With HSE06 hybrid DFT, we obtain for Mg2PbSnSe4 in Pmm2 an a of 4.035 Å, a cell parameter along the b axis of 5.902 Å and a cell parameter along the c axis of 8.299 Å. With r2SCAN meta-GGA, we obtain for Co replacing Ir in HfIrCu$_4$ in #216 (on 1 of 4 sublattice sites) an a of 6.795 Å, an average distance from the dopant site to its 16 nearest neighbors of 2.845 Å and a lattice volume change on a per-atom basis of 0.103 %. With HSE06+D3(BJ), we obtain for ZrPt$_4$S$_5$Se$_5$ in #8 (remark: doubtful: it includes the strain energy of another functional's geometry) an E$_f$ of -0.7 eV per atom. With r2SCAN+D3(BJ), we obtain for Ba replacing Cs in Cs$_2$VCl$_4$Br$_2$ in #139 (on 1 of 8 sublattice sites) an electronic DOS in a window of about ±0.4 eV centered on the Fermi energy of 0.253 states/eV per atom, a spin polarization near the Fermi level of 99.94 %, a total magnetization of the cell of 5 Bohr magnetons and a largest on-site spin moment of 1.240 Bohr magnetons. With r2SCAN meta-GGA, we obtain for the (101) surface of Ti4Fe5Ga in P4/mmm (11.4 Å film) (remark: doubtful) a mean nearest-neighbour (NN) spacing of 2.504 Å, an extent of the slab's atomic coordinates along the surface normal of 11.16 Å and a smallest interatomic separation of 2.421 Å. Calculations on the Ba$_2$MgBi$_2$(100) surface in #36 (slab thickness = 7.5 Å) with DFT (PBEsol) yield a WF of 3.4 eV. Calculations on the Fe$_6$PdNi$_5$(010) surface in #65 (slab thickness = 5.3 Å) with MACE-MPA-0 (machine-learned potential) yield a surface energy γ of 2.4 J/m2. With r2SCAN meta-GGA, we obtain for Mn$_2$VCo$_6$Ge$_3$ in #71 an E$_f$ of -0.3 eV per atom.